DFT results

Calculations on Be8BC3 in Pm-3m with r2SCAN yield a bulk modulus of 189 GPa.

Calculations on AcPb3 in Pm-3m with r2SCAN yield a bulk modulus of 49 GPa.

Calculations on NaDy2TaO6 in R3 with r²SCAN+rVV10 yield a bulk modulus of 142 GPa.

With r²SCAN+rVV10, we obtain for TlGeTe2 in P2_1/c a bulk modulus of 17 GPa.

Calculations on Na2In2Bi2Sb5As in P2_1/m with r2SCAN yield a bulk modulus of 23 GPa.

Calculations on Sn2GeRuS4 in P1 with r2SCAN yield a bulk modulus of 63 GPa.

With r2SCAN, we obtain for Ba12Hf6Zr5TiO36 in P-3m1 a bulk modulus of 168 GPa.

Calculations on BeAl2TiO6 in Pnma with r²SCAN+U yield a bulk modulus of 231 GPa.

Calculations on Nb6V3O11 in P-3m1 with r²SCAN+U yield a bulk modulus of 101 GPa.

With r2SCAN, we obtain for ZrMo6S8 in P-1 a bulk modulus of 92 GPa.

Calculations on PrNi5P2 in Immm with r2SCAN yield a bulk modulus of 163 GPa.

With r²SCAN+rVV10, we obtain for LiBi3 in P4/mmm a bulk modulus of 47 GPa.

Calculations on Ac2Cu2O5 in Ima2 with r²SCAN+U yield a bulk modulus of 142 GPa.

Calculations on Hf3Al2Ge2 in Immm with PBEsol yield a bulk modulus of 127 GPa.

Calculations on Ca4Ta3NbN8 in P6_3/mmc with r2SCAN yield a bulk modulus of 215 GPa.

Measurements on CuGaSe2 (I-42d) find a bulk modulus of 71 GPa (chalcopyrite). With r2SCAN, we obtain for chalcopyrite CuGaSe2 a bulk modulus of 70 GPa.